Computed values

orthorhombic perovskite barium zirconium sulfide by r²SCAN+rVV10 → mass per unit volume 4.34 g/cm³, formation energy ΔE_cp relative to the most competing phases -32 meV per atom, atomisation energy per atom 5.65 eV atom⁻¹
15R-zinc sulfide by r²SCAN+rVV10 → max. principal κ_L (300 K, BTE, r2SCAN) 34.82 W m-1 K-1
cadmium germanium phosphide chalcopyrite, temperature: 300, mass of: Cd, mass: 24.3 by Boltzmann equation in r²SCAN, with Cd's mass set to 24.3 → off-diagonal share of the phonon thermal conductivity at 300 K from r2SCAN Boltzmann transport with one atomic species assigned a different mass 1.00 %, relative weight of four-phonon processes in the scattering of heat-conducting phonons at 300 K after changing the mass of one atomic species (r2SCAN Boltzmann transport) 8.4 %, phonon MFP at 50% κ_L accumulation at 300 K from the r2SCAN BTE with the atomic mass of one element modified 238.4 nm, lattice thermal conductivity along the a axis at 300 K from the Boltzmann transport equation in r2SCAN with the atomic mass of one element changed 22.69 W m-1 K-1, b-direction κ_ph at 300 K from the Peierls–Boltzmann equation at the r²SCAN level, with one element assigned a different atomic mass 22.69 W m-1 K-1, κ_L along c at 300 K (r2SCAN BTE, mass of one atomic species changed) 25.27 W m-1 K-1
N4Sc2Zr3 (space group No. 12) by DFT (r2SCAN) → mass per unit volume 5.87 g/cm³, formation energy ΔE_cp relative to the most competing phases 57 meV per atom, atomisation energy per atom 6.75 eV atom⁻¹, DOS at E_F 0.37 per eV per atom
SnS2 (space group Ibam) by HSE06+D3 → calculated E_g (direct) 3.04 eV, mass per unit volume 3.70 g/cm³, formation energy ΔE_cp relative to the most competing phases 171 meV per atom [experimental value: SnS2 (CdI2 type (C6), P-3m1): smallest direct gap = 2.88 eV (direct transition, optical absorption); SnS2 (α): density = 4.5 g/cm³]
MgHg3S4 (space group I-42m) by r²SCAN+rVV10 → K_0 61 GPa
Mo2O11Ta2 (space group No. 166) by r²SCAN+rVV10 → formation energy from the elements -2.56 eV atom⁻¹
AsBa (space group No. 189) by DFT (r2SCAN) → K_0 36 GPa